Simulation summary

CaMg2Ga4 [C2/c]; r2SCAN; N(EF) 0.32 per eV per atom
Co1 Sn1 Y3 [No. 11]; r2SCAN; Co–Co nearest-neighbor distance 2.27 Å; nearest-neighbour Y–Co distance 2.71 Å; nearest-neighbour Y–Sn distance 3.19 Å
PbZn4SiTeO10 [Pnma]; r2SCAN + spin-orbit coupling; spin-orbit-induced spin splitting in the valence band 0.00 meV; valence-band spin-splitting constant 0.00 eV Å; spin splitting of the conduction band 0.00 meV; spin-splitting parameter α of the conduction band 0.00 eV Å
Mg4 O9 Sb2 [No. 2]; r2SCAN; ⟨q_Bader⟩(Mg) 1.76 e; ⟨q_Bader⟩(Sb) 3.02 e; ⟨q_Bader⟩(O) -1.45 e
CaFeO3 [R-3c]; r2SCAN+U; mass per unit volume 4.46 g/cm^3
Pt2AgZn [P4/mmm]; r2SCAN (remark: metallic, and in good metals electrons carry most of the heat); electronic thermal conductivity κe at 300 K estimated using the Wiedemann-Franz law 210 W/mK; Pugh's ductility index (B/G) 3.20; longitudinal speed of sound 4.07 km s⁻¹; shear wave velocity 1.91 km s⁻¹; Debye sound velocity vD 2.15 km s⁻¹; characteristic Debye temperature Θ 259 K; minimal lattice thermal conductivity (k_min) 0.72 W/mK
V3W2O12 [Pbcn]; r2SCAN+U; magnetic moment 0.18 μB per atom
B1 V2 [No. 70]; r2SCAN; average interband ε₂ between 800 and 2500 nm 40
Cd1 Co1 O7 P2 [No. 1]; r2SCAN+U; E_f -2.18 eV atom⁻¹
Br6 Np1 Se4 [No. 2]; r2SCAN+rVV10; modulus of the Np atomic spin moment with SO coupling 2.80 Bohr magnetons; net spin magnetisation including spin-orbit coupling 2.88 μB per formula unit
Al3 Fe1 Si2 Ti3 [No. 189]; r2SCAN; E_f -0.48 eV atom⁻¹
Ba3 Bi1 O9 Zr2 [No. 164]; r2SCAN; bulk modulus 145 GPa
Cr4 Ge1 In1 N2 [No. 187]; r2SCAN; absorption cross section per particle volume (C_abs/V) for a small sphere immersed in water, 400 to 700 nm 12 μm²/μm³; absorption cross section per particle volume (C_abs/V) for a small sphere immersed in water, 700 to 1350 nm 4.8 μm²/μm³
Mg1 O4 V2 [No. 15]; r2SCAN+U; electron density-of-states effective mass 9.5 m₀; effective density of states in the conduction band at 300 K 7.4e+20 cm⁻³; energy distance to the next-lowest conduction band with the same spin orientation 0.02 eV; hole effective mass mh* 5.2 m₀; m*_DOS,h 4.6 m₀; effective density of states in the valence band at 300 K 2.4e+20 cm⁻³
F8 Li2 Np1 Y1 [No. 82]; r2SCAN; Np local moment 3.48 Bohr magnetons
Cd2 P3 Sb1 Sn2 [No. 5]; r2SCAN+rVV10; CB effective mass me* at 10° from the a* direction 0.055 m₀; b-axis electron effective mass 0.061 m₀; electron effective mass along a direction 10° from [001] 0.069 m₀
Rb4NaMg3F12 [Im-3m]; r2SCAN; bare plasma frequency ωpl 0.84 eV; root mean square (RMS) electron velocity on the Fermi surface 0.74 ×10⁵ m/s; ρλ 54.4 ×10⁻¹⁶ Ω m²; charge-current spin polarization Pj -100 %
MoAlSi [Fdd2]; r2SCAN; bare plasma frequency ωpl 3.38 eV; root mean square (RMS) electron velocity on the Fermi surface 3.43 ×10⁵ m/s; ρλ 15.5 ×10⁻¹⁶ Ω m²; lowest plasma frequency ωp 2.97 eV; largest intraband plasma frequency 3.67 eV; ρ × λ (best axis) 13.4 ×10⁻¹⁶ Ω m²
TaNiGe [Pnma]; r2SCAN; unscreened Drude ħω_p 2.92 eV; minimum unscreened plasma energy over polarizations 2.65 eV; lowest bulk plasmon energy 20.81 eV; percentage of solar radiation absorbed by an opaque slab 48 %; luminous transmittance of a 10 nm thick film 23 %; width of the photon-energy range with hyperbolic dispersion 0.00 eV
F8 K1 Li2 Pb1 [No. 2]; r2SCAN; hole effective mass at 7 degrees from the crystallographic a direction 12 m₀; hole effective mass at 3° from [01−1] 43 m₀
hexagonal tungsten silicide [No. 180]; r2SCAN shifted to the HSE06 gap; calculated absorption onset relative to the band gap 0.79 eV; direct-transition absorption onset at α = 10 × 10⁴ cm⁻¹ 1.51 eV; α at 589 nm (direct transitions only) 33 per μm; photovoltaic efficiency limit of a 0.5 μm film from direct optical transitions 6.2 %
LiCaIrH6 [F-43m]; HSE06; calculated smallest direct band-gap energy Eg,dir 4.90 eV; calculated energy gap including spin-orbit interaction 4.55 eV; calculated minimum direct band gap with spin-orbit coupling 4.61 eV
Co1 Ge1 Zn1 [No. 131]; r2SCAN; Co 3d partial density of states at the Fermi level per eV per Co atom 0.93; Zn 3d partial density of states at the Fermi level per eV per Zn atom 0.016; Ge 4s partial density of states at the Fermi level per eV per Ge atom 0.049; Ge 4p partial density of states at the Fermi level per eV per Ge atom 0.48
UVF6 [Fm-3m]; HSE06; largest unsigned sphere-projected magnetic moment among vanadium sites 2.26 Bohr magnetons; largest unsigned sphere-projected magnetic moment among uranium sites 1.70 Bohr magnetons